Simulation summary

amorphous indium-gallium oxide (1:1 In:Ga), O atom (bonded to 2 In and 1 Ga at 1.93 to 2.18 Å), sample 1, generated by quenching, no defect introduced / r2SCAN with semicore states (remark: such values missed their lab check; a learned potential made the glass) / ¹⁷O quadrupolar coupling constant C_Q 4.31 MHz
isolated system of one neutral fluorine atom and one neutral tellurium atom, energies in the center-of-mass system, collision at zero impact parameter, lowest state found / scalar-relativistic PBE0 (remark: not checked against measurements) / closest-approach distance at 1 eV 1.493 Å / closest-approach distance at 3 eV 1.440 Å / closest-approach distance at 10 eV 1.323 Å / closest-approach distance at 30 eV 1.162 Å / closest-approach distance at 100 eV 0.943 Å / closest-approach distance at 300 eV 0.709 Å
InGaZnO4 (amorphous, low density, 5.24 g/cm³), Ga atom (bonded to 4 O; 2.42 Å from the defect) at interstitial H (charge +1; as a hydroxyl; nearest metals Ga at 2.4 Å, Ga at 2.5 Å, Zn at 2.9 Å, Zn at 3.1 Å and Ga at 3.2 Å) / r²SCAN (remark: such values missed their lab check; a learned potential made the glass) / C_Q (e²qQ/h) of ⁷¹Ga 19.9 MHz / η (EFG) 0.60
LuCuSb2 in P4/nmm, r2SCAN structure / HSE06 / ballistic conductance per unit area across the (001) plane 0.216 ×10¹⁵ S/m² / ballistic conductance per unit area across the (100) plane 0.495 ×10¹⁵ S/m² / ballistic conductance per unit area across the (110) plane 0.438 ×10¹⁵ S/m² / ballistic conductance per unit area across the (101) plane 0.465 ×10¹⁵ S/m² / ballistic conductance per unit area across the (111) plane 0.425 ×10¹⁵ S/m²
atomic C surface species on the Si-terminated (111) face of NiSi2 / RPBE//rev-vdW-DF2 (remark: the same calculation in rev-vdW-DF2 missed its lab check) / formation energy relative to CH4(g) and H2(g) 3.34 eV
amorphous In-Ga-Zn-O (In:Ga:Zn = 10:1:1), In atom (neighbours O at 2.07, 2.07, 2.13, 2.17 and 2.20 Å; nearest metal In at 3.13 Å), sample 2, generated by quenching, no defect introduced / LAK ΔSCF on r2SCAN geometries (remark: not checked against measurements; a learned potential made the glass) / XPS chemical shift ΔE_b of the In 3d level relative to its mean in the defect-free film 0.24 eV
amorphous In-Ga-Zn-O (In:Ga:Zn = 3:1:2), O atom (bonded to 2 In and 1 Ga; to 2 In, 1 Ga and 1 Zn without the defect; 2.55 Å from the defect) at an O vacancy (charge +2; the missing O was bonded to 2 In, 1 Ga and 1 Zn; nearest metals In at 2.1 Å, In at 2.3 Å, Ga at 2.4 Å, Zn at 2.9 Å and Ga at 3.3 Å) / r²SCAN (remark: such values missed their lab check; a learned potential made the glass; includes a lasting rearrangement of the glass) / ¹⁷O quadrupolar coupling constant C_Q -2.92 MHz / η (EFG) 0.87
Ta-doped β-Ga2O3 (C2/m, 8.33% of Ga sites substituted, 3.2×10²¹ cm⁻³), periodic supercell, dopant charge state q = 0, site next to 6 O, undoped r2SCAN cell parameters, SOC not included / r²SCAN (remark: the same calculation in HSE06 missed its lab check; dopant states pin the Fermi level, so the carrier count is an estimate) / rigid-band optical effective mass of the undoped host along the a axis at the same electron density 0.547 m_e / b-axis optical mass m*_opt (undoped host, rigid bands, same electron concentration) 0.519 m_e / Drude optical mass along a × b for the undoped host bands rigidly filled with the same number of conduction electrons 0.518 m_e
reaction CO* → C* + O* on Ni/Si-terminated NiSi(111) precovered with 13.0 Si per nm², slab area 1.16 × 10⁻¹⁴ cm² per cell / rev-vdW-DF2 (remark: not checked against measurements; the surface itself rearranges) / energy of reaction with all species adsorbed separately -1.45 eV
isolated system of one neutral rhodium atom and one neutral silver atom, lowest electronic state found, classical scattering, repulsive part of the potential, vs. center-of-mass energy / scalar-relativistic LDA (remark: not checked against measurements) / elastic momentum-transfer cross section Q_m at 100 eV 4.90 Å² / elastic momentum-transfer cross section Q_m at 300 eV 3.17 Å² / elastic momentum-transfer cross section Q_m at 1000 eV 1.83 Å² / elastic momentum-transfer cross section Q_m at 3000 eV 1.01 Å²
gas-phase reaction La(OEt)3 + H2O → La(OH)(OEt)2 + EtOH / CCSD(T)//PBE0-D3(BJ) (remark: not checked against measurements) / ΔH_298K for the reaction 8.9 kJ mol⁻¹
the gas-phase reaction BMe2(SiCl3) → BMe2 + SiCl3 / a collision-limit estimate on CCSD(T)//PBE0-D3(BJ) (remark: not checked against measurements) / log10(k∞,max/s⁻¹) at 200 °C -22.5 / log10(k∞,max/s⁻¹) at 300 °C -15.2 / log10(k∞,max/s⁻¹) at 400 °C -10.2
adsorbate-free monoclinic HfO2(-111), band of the antisymmetric C-H stretch of CH3 bonded to N (the higher in wavenumber of 2 such; one mode per cell) at the reacting site after the step SiMe3(NMe2) → SiMe3* + NMe2*, computational cell 1.3 nm² in area / PBEsol (remark: such values missed their lab check in r2SCAN+rVV10; the product may have lower forms) / harmonic vibrational wavenumber ν̃ 3001 cm⁻¹
dissociative ionization of gas-phase OsOCl3 by electron impact to give OsCl3⁺ + O + 2e⁻ / B2GP-PLYP-D3(BJ)//ωB97X-D3(BJ) (remark: not checked against measurements) / 0 K thermochemical threshold energy 14.07 eV
HfO2/nitrided-SiO2 gate stack on Si(001), Si atom (bonded to 4 O at 1.59 to 1.67 Å; 1.9 Å into the amorphous SiO2 from the SiO2/HfO2 interface nearest the channel's upper face) in a stack / HSE06 (remark: one small model of the interface) / ground-state intrinsic atomic orbital (IAO) charge on the silicon atom 1.77 e
molybdenite (MoS2) in P63/mmc, no. 194, Sb_Mo defect, at the chemical-potential limit giving the lowest formation energy, Δμ(Sb) = -0.79 eV, Δμ(Mo) = -2.97 eV (elemental references) / r2SCAN+rVV10 with HSE06 band edges (remark: the defect may not keep this charge in a larger cell; not checked against measurements) / defect formation energy of the -3 charge state for E_F at the valence band edge 7.35 eV
H-covered Si0.75Ge0.25(001)-2×1, strained to the lattice of Si (−1.0%), reaction Si2H6(g) + H* → SiH3* + SiH4(g) (exchange with a surface group; the molecule's Si atom gives one of its own H atoms to the leaving group, and takes the surface's) at a surface Si atom, 2.36 nm² cell / HSE06-D3(BJ)//r2SCAN+rVV10 (remark: not checked against measurements; one random arrangement of the alloy) / E_a from the adsorbed state 1.90 eV / transition state energy with respect to the isolated reactants 1.36 eV / E_a,rev (from adsorbed products) 1.98 eV / E_a,overall incl. desorption (largest energy increase from any state to a later one) 1.90 eV
cleavage of the Si–Ge bond by aqueous HF2⁻ in the SiH(GeH3)2-GeH3 cluster model of SiGe, associative pathway, 3 additional explicit waters, etchant concentration 1 mol/L / r2SCAN-D4/SMD//B3LYP-D4 (remark: this method missed its lab check; no saddle was found, so a constrained structure stands in for it) / Gibbs free energy of TS2 (Si–Ge bond cleavage) relative to the separated reactants at 25 °C 92.7 kJ mol⁻¹
gas-phase dissociation ZnMe(iPr) → ZnMe + iPr / B2GP-PLYP-D3(BJ)//ωB97X-D3(BJ) (remark: not checked against measurements) / energy required to break the bond at T = 0 K 2.61 eV
Hf(OMe)4 adsorbed on α-cristobalite SiO2(101) with 2.4 OSiMe3 and 2.4 OH per nm², not dissociated, surface concentration 0.61E14 cm-2 / rev-vdW-DF2//r2SCAN+rVV10 (remark: not checked against measurements; one of several forms of this termination; counts from the monomer, though the vapour can be largely dimers) / adsorption energy (negative if bound) -0.77 eV
amorphous In-Ga-Zn-O (In:Ga:Zn = 1:1:2), O atom (bonded to 1 In and 3 Zn; 2.58 Å from the defect) at an O vacancy holding two H (charge 0; as two H on metals; the missing O was bonded to 2 In and 2 Zn; nearest metals Zn at 2.1 Å, Zn at 2.2 Å, In at 2.2 Å, In at 2.5 Å and Zn at 3.5 Å) / r²SCAN (remark: not checked against measurements; a learned potential made the glass; with the core hole its sign may differ) / initial-state O 1s binding energy relative to the average for oxygen in the defect-free film 0.62 eV / initial-state ΔBE(O 1s) vs. the same atom without the defect 0.18 eV
aqueous-phase reaction between HF and Hf(OH)3(OHf(OH)3) producing HfF(OH)3 and Hf(OH)4, 1 mol dm⁻³ in pure water, undissociated forms, no explicit solvent / DLPNO-CCSD(T)/CBS//B3LYP-D4 plus ωB97M-V/SMD solvation (remark: checked against only a few measurements; the continuum hydrates HF too weakly) / reaction free energy at 25 °C -40.8 kJ mol⁻¹
Cu in Fm-3m, free-standing 3.93 nm thick (100) film, 22 atomic layers, 300 K, current along [001] / RPBE on rescaled r2SCAN geometries (remark: not checked against measurements) / ballistic conductance per unit width at E − E_F = -0.2 eV 51.5 G₀/nm / ballistic conductance per unit width at E − E_F = -0.1 eV 52.2 G₀/nm / ballistic conductance per unit width at E − E_F = +0.1 eV 54.5 G₀/nm / ballistic conductance per unit width at E − E_F = +0.2 eV 54.4 G₀/nm
originally adsorbate-free amorphous Al2O3 following an uptake of 9.9 HF per nm², periodic surface cell, 1.11 nm² in area / r2SCAN+rVV10 (remark: a rebuilt layer, which a real surface needn't reach; one patch of a glass that a learned potential made; the slab may be too thin) / mean Bader charge per added hydrogen atom bonded to 1 O 0.64 e / average H–O bond length of added H bonded to 1 O 0.974 Å